Within GFN1-xTB (tight binding), ordered Ge₀.₂₅Si₀.₇₅C (No. 156) (+0.75% axial strain in the [0001] direction) is found to have an electron effective mass m* of 0.60 mₑ.
KSn₂Cl₅ (No. 140) was studied in DFT-PBEsol (remark: doubtful), where its electron effective mass m* equals 0.47 mₑ.